Computed values

Compound; Case; Functional; Remark; Isotropic ⁵⁷Fe hyperfine coupling constant A_iso [MHz]; ⁵⁷Fe dipolar hyperfine parameter A_dip (A∥ = A_iso + 2A_dip) [MHz]
wurtzite GaN; iron-arsenic pair (Fe_Ga–As_N), charge +1, spin 2, about C3v symmetry, nucleus: Fe with 3 N at 1.91 Å and 1 As at 2.30 Å, part of the defect and with the most spin; r2SCAN on HSE06 geometries; "transition-metal guests' couplings missed their lab check; may be spin-contaminated; the orbital term is left out, and may be large"; -6.16; -3.06